{"formula": "Cu₂Au₂InSb", "sg": "Imm2, no. 44", "xc": "PET-MAD-S 1.6 (machine-learned potential)", "enthalpy of formation [eV atom⁻¹]": 0.05}
{"formula": "CaPd₄Al₆", "sg": "P6̄m2, no. 187", "case": "neutral aluminum vacancy defect (v(Al)) (12-fold site), 33 atoms per supercell, pure elements as reference", "xc": "DFT (r2SCAN)", "energy of formation [eV]": 1.91}
{"formula": "Nb₂WMo₈", "sg": "C2/m, no. 12", "xc": "DFT (r2SCAN)", "electronic DOS in a window of about ±0.4 eV centered on the Fermi energy [states/eV per atom]": 0.497}
{"formula": "YScIn2N4", "sg": "P21/m", "case": "La substituting for Y, 1 in 4", "xc": "DFT (r2SCAN)", "theoretical largest gap near E_F [eV]": 1.377, "theoretical gap between the highest occupied and lowest unoccupied levels [eV]": 1.377}
{"formula": "SC16 GaAs", "sg": "Pa-3", "case": "Cl substituting for As, 1 in 16", "xc": "r2SCAN+rVV10", "remark": "doubtful: it includes the strain energy of another functional's geometry", "substitutional energy [eV]": 0.31}
{"formula": "InBi (indium bismuthide)", "sg": "P6̄m2, no. 187", "case": "(112̄0) surface plane, thickness t = 12.0 Å", "xc": "hybrid DFT (HSE06)", "remark": "doubtful", "workfunction [eV]": 3.83}
{"formula": "TiTa₂Te₄", "sg": "C2/m, no. 12", "xc": "PET-OMat-S (machine-learned potential)", "remark": "without LO-TO splitting", "highest optical phonon frequency at Γ [1/cm]": 242}
{"formula": "CrRh₇", "sg": "Fm3̄m, no. 225", "case": "substitutional manganese impurity at the chromium site (Mn(Cr)), site fraction 1/4", "xc": "DFT (r2SCAN)", "unit cell dimension a [Å]": 7.591, "average of the 12 shortest interatomic distances from the doping site [Å]": 2.702, "change in average atomic volume [%]": 0.060}
{"formula": "Y₂Au₂ZnHg₂", "sg": "Cm, no. 8", "xc": "r2SCAN+SOC", "electronic DOS in a window of about ±0.4 eV centered on the Fermi energy [states/eV per atom]": 0.489}
{"formula": "RaMgSbH", "sg": "P3m1, no. 156", "xc": "DFT-PBEsol", "harmonic average of the effective mass of holes over crystal directions [m_e]": 0.591}
{"formula": "TlBr (thallium bromide)", "sg": "P6₃/mmc, no. 194", "case": "substitutional zinc impurity at the thallium site (Zn(Tl)), site fraction 1/18", "xc": "HSE06+SOC", "theoretical largest gap near E_F [eV]": 1.415, "theoretical gap between the highest occupied and lowest unoccupied levels [eV]": 0.903, "total magnetic moment per cell [Bohr magnetons]": 0.990, "maximum atom-resolved spin moment [Bohr magnetons]": 0.183, "maximum absolute local orbital moment [Bohr magnetons]": 0.005, "measured": "undoped TlBr (cubic, Pm-3m): band gap 2.68 eV (298 K)"}
{"formula": "Rb₂PbZnF₆", "sg": "Fm3̄m, no. 225", "case": "substitutional chlorine impurity at the fluorine site (Cl(F)), site fraction 1/24", "xc": "SevenNet-0+D3(BJ) (machine-learned potential)", "substitutional energy [eV]": 1.85}
{"formula": "NbV₂S₆", "sg": "P3̄1m, no. 162", "xc": "TM", "remark": "doubtful: it includes the strain energy of another functional's geometry", "mixing energy relative to VS₂ and NbS₂ in the P3̄m1 structure [meV atom⁻¹]": 13.28}
{"formula": "Rb₂NiCl₅ (100)", "sg": "I4mm, no. 107", "case": "thickness t = 14.1 Å", "xc": "vdW-DF2", "theoretical bandgap energy [eV]": 0.59}
{"formula": "Ca₂Pd₃Ga", "sg": "R3̄m, no. 166", "case": "substitutional tantalum impurity at the calcium site (Ta(Ca)), doped with 6.25% tantalum", "xc": "DFT (r2SCAN)", "electronic DOS in a window of about ±0.4 eV centered on the Fermi energy [states/eV per atom]": 0.438}
{"formula": "Co₄Pd₃Pt₂Ni₄", "sg": "Cm, no. 8", "xc": "DFT-PBEsol", "volumetric mass density [g/cm3]": 12.30, "average nearest-neighbour interatomic distance [Å]": 2.487, "unit cell dimension a [Å]": 13.21, "b [Å]": 3.648, "c-axis lattice parameter [Å]": 9.336, "β (conventional cell) [degrees]": 134.9}
{"formula": "ScCu₂InO₄", "sg": "R3̄m, no. 166", "case": "neutral copper-on-scandium antisite (Cu(Sc)), 32 atoms per supercell, pure elements as reference", "xc": "DFT-PBEsol", "energy of formation [eV]": 8.20}
{"formula": "spinel nickel germanate", "case": "substitutional manganese impurity at the germanium site (Mn(Ge)), site fraction 1/8", "xc": "DFT-PBEsol", "remark": "doubtful: the result may have an error that comes from the set-up or the analysis", "maximum atom-resolved spin moment [Bohr magnetons]": 3.014}
{"formula": "Mo₃VSe₃Te₅", "sg": "P3m1, no. 156", "case": "neutral vanadium-on-selenium antisite (site 1 of 3), 36 atoms per supercell", "xc": "r2SCAN+rVV10", "remark": "doubtful", "electronic DOS in a window of about ±0.4 eV centered on the Fermi energy [states/eV per atom]": 0.182, "spin polarization near the Fermi level [%]": -8.27, "total magnetic moment per cell [Bohr magnetons]": 2.001, "maximum atom-resolved spin moment [Bohr magnetons]": 2.191}
{"formula": "ordered NbWS₁.₅Se₂.₅", "sg": "Pm, no. 6", "case": "neutral selenium vacancy defect (v(Se)) (site 3 of 5), 24 atoms per supercell", "xc": "rVV10", "electronic DOS in a window of about ±0.4 eV centered on the Fermi energy [states/eV per atom]": 0.500}
{"formula": "Pt₃S₂Se₂Te₂", "sg": "P3m1, no. 156", "case": "neutral tellurium-on-platinum antisite (Te(Pt)) (next to 3 S and 3 Se), 36 atoms per supercell", "xc": "r2SCAN+D3(BJ)", "mean outward displacement of first-shell atoms from the defect site [Å]": 0.225, "largest displacement magnitude among host-lattice atoms [Å]": 0.281}
{"formula": "YGaI₄", "sg": "C2/m, no. 12", "case": "free-standing 2D crystal, 1 monolayer", "xc": "DFT (LDA)", "EA [eV]": 4.27}
{"formula": "HfVTa₂Ge₂", "sg": "I4mm, no. 107", "xc": "DFT (r2SCAN)", "bulk elastic modulus [GPa]": 167}
{"formula": "CuAl2-type diiron boride", "case": "substitutional aluminum impurity at the boron site (Al(B)), site fraction 1/8", "xc": "r2SCAN+rVV10", "remark": "doubtful", "total magnetic moment per cell [Bohr magnetons]": 37.72}